With DFT (PBE), we obtain for NiCuAl2 (#123) a volume of 12.7 Å³/atom.